DFT results

| crystal | symmetry | theory | ΔEf [eV per atom] |
|---|---|---|---|
| Cs2PtF4Cl2 | I4/mmm | WC | -2.13 |